compound & space group & theory & distance to the next valence band of its spin [eV] \\
\hline
Sr2CoTeO6 & P-1 & r2SCAN+U & 0.04 \\
TlMnCr2O8 & C2/m & r2SCAN+U & 0.56 \\
MnBr2Cl2 & C2/c & r2SCAN+U+rVV10 & 0.65 \\
LaCmS3 & Pnma & r2SCAN & 0.00 \\